First-principles data

TaMnSe5 [P21/m], -0.75% uniaxial strain along [010]; r²SCAN+rVV10 (remark: not the ground state); D(E) averaged from about 0.4 eV below to about 0.4 eV above EF 0.280 states/eV per atom; spin polarization ratio near the Fermi energy 64.10 %; maximum site-projected spin moment 3.779 μ_B
FeCo₄Pt [F4̄3m, No. 216]; PBEsol; average volume per atom 11.6 Å^3/atom
MgHg2SSe2 [P3m1]; HSE06; D(E) averaged from about 0.2 eV below to about 0.2 eV above EF 0.195 states/eV per atom
Pd₄NiCoSn₂ [Pmmm, No. 47]; HISS; average volume per atom 15.1 Å^3/atom
Ni₃Co₄Ag [Cm, No. 8]; PET-OMat-S (machine-learned potential); GH 70.95 GPa; polycrystalline Young's modulus (Hill) 187.1 GPa; VRH Poisson's ratio 0.319; longitudinal wave velocity of the polycrystalline aggregate 5.374 km s⁻¹; transverse elastic wave velocity in the polycrystal 2.772 km s⁻¹; Debye temperature from elastic constants 407.2 K
Mg₃Al₂P₄ [C2/c, No. 15], at 6 GPa; PBE0; theoretical E_gap 2.50 eV
GeSnO₃ [Pm3̄m, No. 221]; r2SCAN; theoretical E_gap 2.08 eV
La6C2BiSb [Fm-3m]; PBEsol; D(E) averaged from about 0.2 eV below to about 0.2 eV above EF 0.751 states/eV per atom; GH 40.38 GPa; polycrystalline Young's modulus (Hill) 101.0 GPa; stiffness matrix element C11 138.4 GPa; stiffness matrix element C12 32.11 GPa; stiffness matrix element C44 33.56 GPa
NiCu₆ [R3̄, No. 148]; PET-OMat-S (machine-learned potential); bulk modulus B 153 GPa
Y₂Al₃Si₂ [C2/m, No. 12]; LDA; D(E) averaged from about 0.2 eV below to about 0.2 eV above EF 0.301 states/eV per atom
PtPdAgGa [P4mm, No. 99]; r2SCAN; Debye temperature from elastic constants 267.4 K
TaVO₅ [Pmc2₁, No. 26], +4.5% biaxial strain in the (001) plane, other dimensions held; HSE06; theoretical E_gap 2.64 eV
TlGaF₆ [R3̄, No. 148]; WC; theoretical E_gap 2.93 eV
MnCoB₂ [Pmc2₁, No. 26], at 4 GPa; LDA (remark: doubtful); average volume per atom 7.4 Å^3/atom
AuLi₂ [Pnma, No. 62]; r2SCAN (remark: doubtful); mean nearest-neighbour (NN) spacing 2.662 angstrom; a-axis length 5.406 angstrom; unit-cell parameter c 7.989 angstrom; shortest Au–X distance (X any atom) 2.653 angstrom
W₂Mo₂SSe₇ [P3m1, No. 156], +1.5% biaxial strain in the (0001) plane; rev-vdW-DF2; average volume per atom 20.7 Å^3/atom
BeZnTe₂ [Pm, No. 6], Pm order with 50% unlike pairs; HSE06; theoretical E_gap 2.61 eV
TaMoSi₂C₄ [P3m1, No. 156], at 6 GPa; WC; D(E) averaged from about 0.2 eV below to about 0.2 eV above EF 0.387 states/eV per atom
BaZrTi₂O₇ [C2, No. 5]; B1WC; theoretical E_gap 5.30 eV
Nb₂Fe₃Co [R3̄m, No. 166]; r2SCAN; theoretical E_gap 0.00 eV
MnGe₄S₅ [I4, No. 79]; PET-OMat-S (machine-learned potential) (remark: not the ground state; without LO-TO splitting); highest optical phonon frequency at Γ 237 cm-1
Sn₃ZnTe₄ [R3̄m, No. 166]; PET-MAD-S 1.6 (machine-learned potential); lowest ω_opt(Γ) (< 0 if imaginary) -51.25 cm-1
Ta₃SBr₇ [Cm, No. 8], +3% uniaxial strain along [010]; HSE12; theoretical E_gap 1.86 eV
BaSr₂SnO [P4/mmm, No. 123]; LAK; theoretical E_gap 0.00 eV